Compound; Symmetry; System; Functional; Remark; Result
ZrSiGe2; R3m; -; PET-MAD-S 1.6 (machine-learned potential); without LO-TO splitting; top zone-centre optical mode 342 cm⁻¹
Zr4Al3; P6/mmm; +1.2% biaxial strain in the (0001) plane; PBEsol; -; volume per atom 19.7 Å³/atom
FeBi; Cmcm; -; PBE; not the ground state; computed band gap 0.00 eV
ordered ZrS0.5Se1.5; P-3m1; -; PBE+D3(BJ); -; C44 5.48 GPa
PNbO4; Cmcm; -; PBE; -; "D_calc 4.575 g/cc; mean nearest-neighbour distance 1.639 angstrom; cell length a 5.857 angstrom; cell length b 8.315 angstrom; c lattice constant 5.602 angstrom; mean bond length between the Nb site and its 6 nearest neighbours 2.152 angstrom"
hcp Li; P63/mmc; -; PBE+D3; -; "electronic DOS in a window of about ±0.2 eV centered on the Fermi energy 0.478 states/eV per atom; mean magnitude of the group velocity on the Fermi surface 7.853 10⁵ m/s"
LiPF4; P-43m; -; rSCAN; -; volume per atom 13.1 Å³/atom
SiGe2C; P3m1; -; r²SCAN+rVV10; -; formation energy from the elements 0.73 eV/atom
TiPdPt2Si3Ge; Pm; -2.25% uniaxial strain along [001], other dimensions held; PBEsol; -; "electronic DOS in a window of about ±0.2 eV centered on the Fermi energy 0.522 states/eV per atom; ΔE vs. the undeformed cell 6.141 meV/atom; σ (uniaxial, tension positive) -5.663 GPa"
rhombohedral Ba2BiTaO6; -; +1% biaxial strain in the (0001) plane; PET-OMAD-S (machine-learned potential); -; "ΔE vs. the undeformed cell 2.164 meV/atom; average in-plane stress (σxx + σyy)/2 (tensile > 0) 2.227 GPa"
SbB2P3; P3m1; -; PBE; -; electronic DOS in a window of about ±0.2 eV centered on the Fermi energy 0.174 states/eV per atom
ordered Cd0.5Mg0.5Te; P3m1; -; PBE; -; computed direct band gap 1.239 eV